First-principles data

CrTcF6 (space group C2/m) by r2SCAN+U shifted to the HSE06 gap → theoretical onset energy in excess of the band gap E$_{g}$ 0.11 eV, threshold energy for direct absorption of 10 per micrometer 2.27 eV, absorption coefficient at 589 nm from direct transitions 6.2 per μm, limiting efficiency of a 0.5-micrometre-thick solar cell based on the direct absorption spectrum 24.6 %
Y$_{6}$RhIn$_{2}$ (space group #189) by r2SCAN → magnetization M 0.28 Bohr magnetons per atom
pseudo-hollandite TlCr$_{5}$Se$_{8}$ by r2SCAN → number of 6s electrons per thallium atom in filled states 1.9, mean energy of the filled thallium 6s states measured from the valence band edge -5.41 eV, number of 6p electrons per thallium atom in filled states 0.8, number of 3d electrons per chromium atom in filled states 4.7, mean energy of the filled chromium 3d states measured from the valence band edge -2.36 eV, number of 4p electrons per selenium atom in filled states 4.6
Sr2Ag6Ga3 (space group R-3c) by r2SCAN → formation energy per atom -0.28 eV/atom
C$_{7}$H$_{9}$NO (space group #14) by r2SCAN+rVV10 shifted to the HSE06 gap → index of refraction at 589 nm along a principal axis tilted 14° from a 1.64, index of refraction along b at a wavelength of 589 nm 1.77, refractive index at 17° from [001] at a wavelength of 589 nm 1.90
TiNi$_{7}$ (space group #187) by r2SCAN → μ$_{0M}$ 0.32 T, spin polarisation at the Fermi level -76 %
Sn2GeSi (space group I-42d) by HSE06 → theoretical direct gap E$_{g}$^dir 0.59 eV, theoretical band-gap energy (incl. SOC) 0.46 eV, theoretical smallest direct gap including spin–orbit coupling (SOC) 0.46 eV
Ti$_{5}$TaIn$_{2}$ (space group #139) by r2SCAN → number of 3d electrons per titanium atom in filled states 2.9, occupied Ti 3d band center relative to the Fermi level -1.20 eV, number of 5d electrons per tantalum atom in filled states 4.2, occupied Ta 5d band center relative to the Fermi level -1.32 eV, number of 5s electrons per indium atom in filled states 1.2, occupied In 5s band center relative to the Fermi level -6.00 eV
ScNi$_{2}$Cu (space group #123) by r2SCAN → Sc 3d projected DOS at the Fermi level (states/eV per Sc atom) 0.11, Ni 3d projected DOS at the Fermi level (states/eV per Ni atom) 0.16, Cu 3d projected DOS at the Fermi level (states/eV per Cu atom) 0.10
Ir$_{3}$S$_{4}$ (space group #12) by r2SCAN → shortest Ir–S distance 2.26 Å
LiYSe$_{2}$ (space group #166) by r2SCAN → EFG tensor eigenvalue V$_{zz}$ for Se -0.35 ×10²¹ V/m², Se-site field-gradient asymmetry parameter 0.00
Ra$_{3}$Mn$_{2}$S$_{6}$ (space group #139) by r2SCAN+rVV10 → shortest Mn–S distance 2.33 Å, shortest Ra–S distance 3.25 Å
Eu$_{3}$MnO$_{6}$ (space group #148) by r2SCAN+U → μ$_{0M}$ 1.56 T, spin polarisation at the Fermi level 100 %
ordered Rb$_{0.5}$K$_{0.5}$NpCl$_{4}$ (space group #2) by r2SCAN+U → shortest Np–Cl distance 2.70 Å, shortest K–Cl distance 3.07 Å, shortest Rb–Cl distance 3.19 Å
BiP4O12 (space group C2/c) by r2SCAN shifted to the HSE06 gap → theoretical onset energy in excess of the band gap E$_{g}$ 0.54 eV, threshold energy for direct absorption of 10 per micrometer 1.57 eV, absorption coefficient at 589 nm from direct transitions 22 per μm, limiting efficiency of a 0.5-micrometre-thick solar cell based on the direct absorption spectrum 14.8 %
Sr2BiAmO6 (space group P21/c) by r2SCAN → highest spin moment in any atom-centred sphere 4.15 μB, energy by which the best altermagnetic configuration is favored over the best non-altermagnetic one -19 meV per magnetic atom
C26H24MnN6O2S2 (space group P-1) by r2SCAN+rVV10 → elastic constant C$_{44}$ 11.4 GPa, elastic constant C$_{55}$ 7.0 GPa, elastic constant C$_{66}$ 6.4 GPa, elastic constant C$_{14}$ 0.6 GPa, elastic constant C$_{15}$ 0.7 GPa, elastic constant C$_{16}$ 1.1 GPa
Sr$_{2}$Cu$_{4}$ZnGe$_{3}$ (space group #115) by r2SCAN → imaginary part of the interband dielectric function at 3 eV 6.9, imaginary part of the interband dielectric function at 5 eV 7.1
CuCdPu$_{2}$O$_{8}$ (space group #65) by r2SCAN → on-site magnetic moment m_Cu -0.68 μB, on-site magnetic moment m_Pu 1.90 μB
ScHfGe$_{4}$ (space group #38) by r2SCAN → elastic constant C$_{11}$ 220 GPa, elastic constant C$_{12}$ 73.5 GPa, elastic constant C$_{13}$ 59.7 GPa, elastic constant C$_{22}$ 191 GPa, elastic constant C$_{23}$ 59.2 GPa, elastic constant C$_{33}$ 136 GPa
Ba$_{2}$PaN$_{3}$ (space group #12) by r2SCAN → shortest Pa–N distance 2.33 Å, shortest Ba–N distance 2.66 Å
La$_{8}$Ga$_{2}$Al (space group #12) by r2SCAN → hyperbolic bandwidth 0.00 eV, mean ε2 over 800–2500 nm (interband only, no Drude term) 52
MnCl$_{6}$F$_{2}$ (space group #12) by HSE06 → theoretical energy gap for one spin direction 3.25 eV
LaCu$_{2}$Sb$_{2}$ (space group #63) by r2SCAN → volume-specific absorption cross-section σ$_{abs}$/V of a small sphere in H₂O (400–700 nm) 15 μm²/μm³, volume-specific absorption cross-section σ$_{abs}$/V of a small sphere in H₂O (700–1350 nm) 6.4 μm²/μm³
CoGeRuO$_{6}$ (space group #163) by r2SCAN+U → magnitude of the Ge quadrupole coupling constant 6.34 MHz, highest nuclear quadrupole resonance frequency of germanium 1.06 MHz, EFG tensor eigenvalue V$_{zz}$ for Ru 5.15 ×10²¹ V/m², Ru-site field-gradient asymmetry parameter 0.00, magnitude of the Ru quadrupole coupling constant 57.3 MHz, highest nuclear quadrupole resonance frequency of ruthenium 17.2 MHz
LaYTe$_{3}$ (space group #62) by r2SCAN+rVV10 → ratio of bulk modulus to shear modulus 2.06, P-wave velocity V$_{P}$ 3.79 km/s, transverse sound velocity 2.06 km/s, average sound velocity 2.29 km/s, Debye temperature 214 K, minimum lattice contribution to the thermal conductivity 0.43 W m-1 K-1
Ni$_{6}$GaSn (space group #187) by r2SCAN → elastic constant C$_{11}$ 302 GPa, elastic constant C$_{12}$ 138 GPa, elastic constant C$_{13}$ 123 GPa, elastic constant C$_{33}$ 343 GPa, elastic constant C$_{44}$ 64.8 GPa
Sr$_{2}$MgGa$_{4}$Ge$_{3}$ (space group #115) by r2SCAN → unscreened free-carrier plasma energy ħω_p 3.84 eV, minimum unscreened plasma energy over polarizations 3.26 eV, lowest plasmon energy ħω_pl 13.15 eV, solar energy absorption of an opaque layer 38 %, daylight transmission at 10 nm thickness 17 %, hyperbolic bandwidth 0.00 eV
As2Se3 (space group Pnma) by r2SCAN+rVV10 → dE_g/dP -1.0 meV/GPa, theoretical band gap volume deformation potential 0.02 eV, theoretical direct-gap volume deformation potential a$_{V}$ 0.75 eV, bulk modulus (K) 21.5 GPa [lab value: As2Se3 (amorphous): bulk modulus = 14.038 GPa (298 K, isothermal, ultrasonic interferometry); As2Se3 (phase not stated): pressure slope of the gap = -100 meV/GPa (single crystal, 80 K, shift of optical absorption edge)]
Cr3Pd12Cu (space group P4/mmm) by r2SCAN → Cr 3d projected DOS at the Fermi level (states/eV per Cr atom) 1.73, Pd 4d projected DOS at the Fermi level (states/eV per Pd atom) 1.21, Cu 3d projected DOS at the Fermi level (states/eV per Cu atom) 0.31
YMgCu2 (space group Amm2) by r2SCAN → electronic density of states at the Fermi level N(E$_{F}$) 0.65 per eV per atom
Fe$_{2}$ZrGe (space group #225) by r2SCAN → plasma frequency 2.58 eV, root-mean-square Fermi velocity 2.36 ×10⁵ m/s, product of electrical resistivity ρ and carrier mean free path λ 19.2 ×10⁻¹⁶ Ω m²